{"compound": "Mg3In2F8", "space_group": "C2/m", "system": "holes", "method": "HSE06 + SOC", "maximum S²σ/τ at room temperature [×10¹⁰ W/(m K² s)]": 7.6, "maximum S²σ/τ at 600 K [×10¹⁰ W/(m K² s)]": 17, "maximum S²σ/τ at 900 K [×10¹⁰ W/(m K² s)]": 24}
{"compound": "trigonal magnesium antimonide (Mg₃Sb₂)", "space_group": "P-3m1", "system": "electron transport", "method": "HSE06 + SOC", "maximum S²σ/τ at room temperature [×10¹⁰ W/(m K² s)]": 17, "maximum S²σ/τ at 600 K [×10¹⁰ W/(m K² s)]": 54, "maximum S²σ/τ at 900 K [×10¹⁰ W/(m K² s)]": 95}
{"compound": "zinc-blende beryllium sulphide", "space_group": "F-43m", "system": "p-type conduction", "method": "HSE06 + SOC", "peak thermoelectric power factor per relaxation time at room temperature for a thermopower magnitude of 100 μV/K or more [×10¹⁰ W/(m K² s)]": 17}
{"compound": "CuGaI4", "space_group": "I-4", "system": "electrons", "method": "HSE06 + SOC", "peak thermoelectric power factor per relaxation time at room temperature for a thermopower magnitude of 100 μV/K or more [×10¹⁰ W/(m K² s)]": 10}